When TiTa<sub>3</sub>B<sub>4</sub> (space group Pmm2, orthorhombic) (+2.4% uniaxial deformation along [001]) is calculated with PET-OMat-S (machine-learned potential), the cell volume per atom is 11.3 Å3/atom.
When CdMnSi (space group P4/nmm, tetragonal) (at the lattice parameters of MgMnSi) is calculated with PBEsol+SOC, the DOS near E<sub>F</sub> (about ±0.2 eV) is 0.555 states/eV per atom, the maximum spin magnetic moment on a single atom is 1.995 μ_B and the max. abs. orbital moment on a single atom is 0.018 μ_B.
When SrCu<sub>2</sub>Se<sub>4</sub> (space group I4<sub>1</sub>/a, tetragonal) is calculated with MACE-MPA-0 (machine-learned potential), the formation enthalpy is -0.60 eV atom⁻¹.
We ran r2SCAN meta-GGA on Ti<sub>3</sub>MoPb<sub>2</sub> (space group Cmmm, orthorhombic) and found that its cell volume per atom is 18.6 Å3/atom.
We ran HSE06 hybrid DFT on AlAs (space group Cmcm, orthorhombic) and found that its formation enthalpy is -0.28 eV atom⁻¹. Experimentally, AlAs (cubic, F-43m) has a formation enthalpy of -116.3 kJ/mol (298 K).
We ran DFT (PBEsol) on Cs<sub>3</sub>RhClF<sub>5</sub> (space group Cm, monoclinic) and found that its compression modulus is 9 GPa.
When BeP<sub>2</sub> (space group P2<sub>1</sub>/c, monoclinic) (pressurized to 2.5 GPa) is calculated with r2SCAN meta-GGA, the cell volume per atom is 15.8 Å3/atom.
We ran r2SCAN+SOC on W<sub>3</sub>As<sub>4</sub> (space group I4/mmm, tetragonal) and found that its cell volume per atom is 16.2 Å3/atom.
When V2CO (space group P63/mmc) (+2.4% shear strain between [0001] and [1-100]) is calculated with HISS, the DOS near E<sub>F</sub> (about ±0.2 eV) is 0.286 states/eV per atom, the strain energy per atom is 1.436 meV per atom and the shearing stress (τ) is 2.132 GPa.
We ran r2SCAN meta-GGA on NbRu<sub>3</sub>O<sub>8</sub> (space group C2/m, monoclinic) (pressurized to 20 GPa) and found that its cell volume per atom is 10.0 Å3/atom.
We ran r2SCAN meta-GGA on Ni2Te (space group P63/mmc) and found that its ρ is 8.740 g cm⁻³, its mean nearest-neighbour distance is 2.498 angstrom, its cell length a is 3.762 angstrom, its lattice parameter c is 7.595 angstrom and its mean distance d<sub>avg</sub> of the 7 nearest atoms from the Ni site is 2.519 angstrom.
When Y<sub>3</sub>Co<sub>7</sub>Ni<sub>2</sub> (space group R-3m, rhombohedral) is calculated with DFT-LDA, the net magnetic moment μ is 0.49 Bohr magnetons per atom.
When IrPtRh4Ni2Al8 (space group Imm2) (-4.5% uniaxial strain along [001], other dimensions held) is calculated with DFT (PBEsol), the DOS near E<sub>F</sub> (about ±0.4 eV) is 0.462 states/eV per atom, the strain energy per atom is 31.34 meV per atom and the uniaxial stress (tension positive) is -17.73 GPa.
When CaMnO<sub>2</sub> (space group P4/mmm, tetragonal) (at the lattice parameters of CaFeO<sub>2</sub>) is calculated with DFT-LDA, the net magnetic moment μ is 0.83 Bohr magnetons per atom.
We ran PET-OMAD-S (machine-learned potential) on YAg2Ga2 (space group I4/mmm) and found that its formation enthalpy is -0.42 eV atom⁻¹.
We ran r2SCAN+rVV10 on Au<sub>4</sub>AgGa (space group Cmmm, orthorhombic) and found that its cell volume per atom is 17.0 Å3/atom.
When MgGeN<sub>2</sub> (space group R-3m, rhombohedral) (+1% uniaxial deformation along [1-100]) is calculated with DFT-LDA, the cell volume per atom is 9.3 Å3/atom.
We ran DFT (PBEsol) on MgAu<sub>4</sub>As<sub>2</sub> (space group P4<sub>2</sub>/mnm, tetragonal) and found that its DOS near E<sub>F</sub> (about ±0.4 eV) is 0.224 states/eV per atom.
We ran DFT (PBEsol) on L10 AuCu (space group P4/mmm, tetragonal) (ε = +1.6% along [110], all other strain components zero) and found that its DOS near E<sub>F</sub> (about ±0.2 eV) is 0.301 states/eV per atom, its strain energy per atom is 2.385 meV per atom and its uniaxial stress (tension positive) is 3.264 GPa.
We ran DFT (PBEsol) on K<sub>2</sub>PbI<sub>4</sub> (space group Imma, orthorhombic) and found that its formation enthalpy is -1.18 eV atom⁻¹.
When MgRuPtIn (space group P4/mmm) is calculated with DFT (PBEsol), the formation enthalpy is -0.25 eV atom⁻¹.
We ran r2SCAN meta-GGA on Mg<sub>2</sub>Au<sub>3</sub>Ag<sub>4</sub> (space group C2/m, monoclinic) (pressurized to 10 GPa) and found that its computed VBM–CBM gap is 0.00 eV.
We ran LAK on Sc2InGa2N5 (space group R3m) (at 1.5 GPa) and found that its computed VBM–CBM gap is 1.55 eV.
We ran r2SCAN meta-GGA on Ni3GaC (space group Pm-3m) and found that its Poisson's ratio (Voigt–Reuss–Hill average) is 0.354, its longitudinal wave velocity of the polycrystalline aggregate is 6.164 km/s, its v<sub>t</sub> (polycrystal) is 2.932 km/s and its Debye temperature from elastic wave velocities is 448.3 K.